Computed values

r²SCAN predicts that planar-constrained hexagonal h-GaN with 4.17% of the cations replaced by Li and 4.17% by Ta (fully relaxed Ga44Li2Ta2N48 supercell, one special quasi-random structure) (remark: not checked against measurements) has a unit-cell dimension a of 3.313 Å and a c-axis lattice parameter of 4.738 Å.

r2SCAN+rVV10 gives the 8-formula-unit CaTiO3 perovskite supercell with 2 Bi substituted for Ca and 2 Sc for Ti (SQS, no configurational averaging, zero stress, space group: P1, pseudocubic axes: a ≤ b ≤ c) (remark: not checked against measurements) a length of lattice vector a of 3.872 Å, a unit-cell edge length b of 3.876 Å, a c-axis lattice constant of 3.876 Å and a volume per f.u. of 58.17 Å3.

GGA-PBEsol predicts that Mg/Ta co-doped zinc-blende GaN (8.33% Mg and 4.17% Ta, as fractions of cation sites) (fully relaxed Ga42Mg4Ta2N48 supercell, one special quasi-random structure) (remark: not checked against measurements) has a unit-cell dimension a of 4.531 Å.